Computed values

alpha-alumina, lanthanum–oxygen complex (La_Al–Oᵢ), charge -1, spin 1/2, about C1 symmetry, nucleus: O with 2 Al at 1.85 Å, 1 O at 1.87 Å and 1 La at 2.44 Å, part of the defect and with the most spin | DFT-HSE06 (remark: this charge is never the stable one) | isotropic hyperfine interaction with the oxygen-17 nucleus -66.9 MHz | A_dip(¹⁷O) (A∥ = A_iso + 2A_dip) -88.8 MHz | ¹⁷O quadrupole coupling constant -6.42 MHz | EFG asymmetry (Vxx − Vyy)/Vzz 0.50 | net unpaired spin inside the atomic Voronoi polyhedron 0.500 electrons | spin-up minus spin-down s occupation in the atom's PAW sphere 0.011 electrons
monoclinic ZrO2 in P21/c, Nb on Zr's site next to Sc on Zr's site, charge -1, spin 1/2, about C1 symmetry, nucleus: O with 3 Zr at 2.16 to 2.27 Å and 1 Nb at 2.17 Å, 2.17 Å from the atom with the most spin | DD-PBE0 on HSE06 geometries | isotropic hyperfine interaction with the oxygen-17 nucleus 1.55 MHz | A_dip(¹⁷O) (A∥ = A_iso + 2A_dip) -3.80 MHz | ¹⁷O quadrupole coupling constant -1.12 MHz | net unpaired spin inside the atomic Voronoi polyhedron 0.035 electrons